[r²SCAN+U] Sr2FePtO6 (P21/c): average QTAIM charge of Sr = 1.63 e, average QTAIM charge of Fe = 1.94 e, average QTAIM charge of Pt = 1.79 e, average QTAIM charge of O = -1.17 e